With r2SCAN, we obtain for β-Mg2Si a hydrogenic acceptor level depth EA − EV of 15.3 meV, an acceptor Bohr radius of 23.8 angstrom, a shallow-donor binding energy in the hydrogenic effective-mass approximation of 10.1 meV, an aB* of a hydrogen-like donor of 35.9 angstrom and a static dielectric constant for point-charge screening of 19.7.

Calculations on tetragonal Ag2AlBSe4 (space group No. 82) with r2SCAN yield a hydrogenic acceptor level depth EA − EV of 143.0 meV, an acceptor Bohr radius of 5.4 angstrom, a shallow-donor binding energy in the hydrogenic effective-mass approximation of 25.6 meV, an aB* of a hydrogen-like donor of 29.9 angstrom and a static dielectric constant for point-charge screening of 9.4.